Simulation summary

crystal & symmetry & case & functional & remark & result \\
\hline
Ru & Fm-3m & in tension along [111], other stresses relaxed & r²SCAN & - & volume change at 1% tensile strain 0.6 %; volume change at 2.5% tensile strain 1.6 % \\
InP & F-43m & in biaxial tension in (111), equal strains in the plane, free along its normal & r²SCAN & - & change in volume when biaxially strained by 12% 18.5 %; change in volume when biaxially strained by 14% 21.8 %; change in volume when biaxially strained by 16% 25.3 %; change in volume when biaxially strained by 18% 28.8 %; change in volume when biaxially strained by 20% 32.2 %; change in volume when biaxially strained by 22% 35.8 % \\
NiAl & Pm-3m & in tension along [111], other stresses relaxed & r²SCAN & past the first instability in r2SCAN & volume change at 15% tensile strain 8.4 %; volume change at 17.5% tensile strain 9.6 %; volume change at 20% tensile strain 10.9 %; volume change at 22.5% tensile strain 12.1 %; volume change at 25% tensile strain 13.3 %; volume change at 27.5% tensile strain 14.6 % \\
cubic intermetallic PtAl$_2$ & Fm$\bar{3}$m & cubic fluorite phase, [100] tensile loading, zero lateral and shear stresses & r²SCAN & past the first instability in r2SCAN & volume change at 10% tensile strain 2.0 %; volume change at 12.5% tensile strain 2.3 %; volume change at 15% tensile strain 2.8 %; volume change at 17.5% tensile strain 3.2 %; volume change at 20% tensile strain 3.7 %; volume change at 22.5% tensile strain 4.4 % \\
monoclinic gallium oxide Ga$_2$O$_3$ & C2/m & β-Ga2O3 structure, b < c < a, β = 104°, uniaxial strain perpendicular to (001), in-plane lattice parameters fixed & r²SCAN & past the first instability in r2SCAN & volume change at 10.5% tensile strain 10.5 %; volume change at 11.2% tensile strain 11.3 %; volume change at 11.6% tensile strain 11.6 %; volume change at 12% tensile strain 12.0 % \\
Si & Fd-3m & ordered alloy with As on 1 of 16 Si sites, neutral Si15As cell of symmetry F-43m, in shear on (111) along [11-2], other stresses relaxed & r²SCAN & - & volumetric strain at a shear strain of 21% -1.5 %; volumetric strain at a shear strain of 24.5% -2.0 %; volumetric strain at a shear strain of 28% -2.7 %; volumetric strain at a shear strain of 31.5% -3.5 %; volumetric strain at a shear strain of 35% -4.3 %; volumetric strain at a shear strain of 36.7% -4.8 % \\
cubic tantalum nitride TaN & Fm$\bar{3}$m & tensile axis ∥ [100], all other σ$_{ij}$ = 0 & r²SCAN & in r2SCAN the structure is unstable, or nearly so, even before it's strained & volume change at 12.5% tensile strain 7.5 %; volume change at 13.8% tensile strain 8.3 %; volume change at 15% tensile strain 9.0 % \\
Ge & Fd$\bar{3}$m & ordered substitutional alloy with Ti occupying 1/16 of the Ge sites, cell formula Ge$_{15}$Ti, SG F$\bar{4}$3m, charge 0, tensile axis [111], other σ$_{ij}$ = 0 & r²SCAN & - & volume change at 15% tensile strain 9.3 %; volume change at 17.5% tensile strain 10.6 %; volume change at 18.6% tensile strain 11.2 %; volume change at 20% tensile strain 12.0 % \\
Al & Fm-3m & under a constant hydrostatic pressure of 4 GPa, in tension along [111], other stresses relaxed, stress and strain counted from the hydrostatic state & r²SCAN & past the first instability in r2SCAN & volume change at 32.5% tensile strain 22.6 % \\
cubic Au & Fm$\bar{3}$m & tensile axis ∥ [111], all other σ$_{ij}$ = 0 & r²SCAN & - & volume change at 1% tensile strain 0.2 %; volume change at 2.5% tensile strain 0.5 %; volume change at 5% tensile strain 1.3 % \\
BN & P63/mmc & layered hexagonal structure, in tension along [0001], other stresses relaxed & r2SCAN+rVV10 & - & volume change at 1% tensile strain 1.0 %; volume change at 2.5% tensile strain 2.5 %; volume change at 5% tensile strain 5.0 %; volume change at 7.5% tensile strain 7.5 %; volume change at 10% tensile strain 10.0 %; volume change at 12.5% tensile strain 12.5 % \\
MoSi2 & I4/mmm & C11b structure, in shear on (010) along [100], other stresses relaxed & r²SCAN & past the first instability in r2SCAN & volumetric strain at a shear strain of 17.5% 3.2 %; volumetric strain at a shear strain of 21% 4.5 %; volumetric strain at a shear strain of 24.5% 6.0 %; volumetric strain at a shear strain of 28% 7.6 %; volumetric strain at a shear strain of 31.5% 9.3 %; volumetric strain at a shear strain of 35% 10.6 % \\
cubic C & Fd$\bar{3}$m & pure shear stress on the (111) plane in the [11$\bar{2}$] direction & r²SCAN & - & volumetric strain at a shear strain of 21% 1.1 %; volumetric strain at a shear strain of 24.5% 1.4 %; volumetric strain at a shear strain of 28% 1.7 %; volumetric strain at a shear strain of 31.5% 2.2 %; volumetric strain at a shear strain of 33.2% 2.5 % \\
tetragonal tungsten silicide WSi$_2$ & I4/mmm & C11b crystal, pulled along [100], hydrostatic confining pressure held at 8 GPa, other stresses relaxed, stress and strain exclude the hydrostatic preload & r²SCAN & past the first instability in r2SCAN & volume change at 15% tensile strain 8.5 %; volume change at 16.2% tensile strain 8.8 %; volume change at 17.5% tensile strain 8.5 % \\
AlN & P63mc & wurtzite structure, in shear on (11-22) along [-1-123], other stresses relaxed & r²SCAN & - & volumetric strain at a shear strain of 21% -0.9 %; volumetric strain at a shear strain of 24.5% -1.7 %; volumetric strain at a shear strain of 26.2% -2.1 %; volumetric strain at a shear strain of 28% -2.7 % \\
cubic cobalt silicide CoSi$_2$ & Fm$\bar{3}$m & fluorite structure, [100] tension at a constant hydrostatic pressure of 8 GPa, other stress components relaxed, stress and strain relative to the hydrostatic state & r²SCAN & run without spin, though a magnetic state lies lower at the highest stress & volume change at 1% tensile strain 0.2 %; volume change at 2.5% tensile strain 0.6 %; volume change at 5% tensile strain 1.2 %; volume change at 7.5% tensile strain 1.8 %; volume change at 10% tensile strain 2.4 %; volume change at 12.5% tensile strain 3.0 % \\
Al2O3 & R-3c & corundum-type structure, in uniaxial strain normal to (0001), lateral lattice held & r²SCAN & - & volume change at 1.2% tensile strain 1.2 %; volume change at 3% tensile strain 3.0 %; volume change at 6% tensile strain 6.0 %; volume change at 9% tensile strain 9.0 %; volume change at 12% tensile strain 12.0 % \\
NiSi & Pnma & MnP-type structure, axes b < a < c, in tension along [011], other stresses relaxed & r²SCAN & the structure may change to another form before the highest stress; past the peak, where the crystal may have given way & volume change at 19.7% tensile strain 6.6 % \\
cubic intermetallic RuAl & Pm$\bar{3}$m & pure shear stress on the (123) plane in the [$\bar{1}$$\bar{1}$1] direction & r²SCAN & - & volumetric strain at a shear strain of 1.4% 0.0 %; volumetric strain at a shear strain of 3.5% 0.1 %; volumetric strain at a shear strain of 7% 0.2 %; volumetric strain at a shear strain of 10.5% 0.5 %; volumetric strain at a shear strain of 14% 0.8 %; volumetric strain at a shear strain of 17.5% 1.2 % \\
cubic gallium arsenide GaAs & F$\bar{4}$3m & tensile axis ∥ [100], all other σ$_{ij}$ = 0 & r²SCAN & - & volume change at 15% tensile strain 7.8 %; volume change at 17.5% tensile strain 9.5 %; volume change at 20% tensile strain 11.3 %; volume change at 22.5% tensile strain 13.0 %; volume change at 25% tensile strain 14.6 %; volume change at 27.5% tensile strain 16.0 % \\
Ta & Im-3m & under a constant hydrostatic tension of 2 GPa, in shear on (112) along [-1-11], other stresses relaxed, stress and strain counted from the hydrostatic state & r²SCAN & past the first instability in r2SCAN & volumetric strain at a shear strain of 17.5% 0.8 %; volumetric strain at a shear strain of 19% 0.9 %; volumetric strain at a shear strain of 21% 1.1 %; volumetric strain at a shear strain of 24.5% 1.4 % \\
rhombohedral lithium tantalum oxide LiTaO$_3$ & R3c & LiNbO$_3$ structure, under uniaxial compressive stress along [10$\bar{1}$0] & r²SCAN & - & change in volume when compressed to 0.8% strain -0.5 %; change in volume when compressed to 2% strain -1.2 %; change in volume when compressed to 4% strain -2.4 %; change in volume when compressed to 6% strain -3.5 %; change in volume when compressed to 8% strain -4.6 %; change in volume when compressed to 10% strain -5.8 % \\
cubic Nb & Im$\bar{3}$m & tensile axis ∥ [110], all other σ$_{ij}$ = 0 & r²SCAN & the structure may change to another form before the highest stress; past the first instability in r2SCAN & volume change at 15% tensile strain 4.9 %; volume change at 17.5% tensile strain 6.3 %; volume change at 20% tensile strain 7.7 %; volume change at 22.5% tensile strain 9.3 %; volume change at 25% tensile strain 10.7 %; volume change at 27.5% tensile strain 12.3 % \\
SiC & F-43m & in tension along [100], other stresses relaxed & r²SCAN & - & volume change at 15% tensile strain 10.2 %; volume change at 17.5% tensile strain 12.2 %; volume change at 20% tensile strain 14.6 %; volume change at 22.5% tensile strain 17.1 %; volume change at 25% tensile strain 19.9 %; volume change at 27.5% tensile strain 22.9 % \\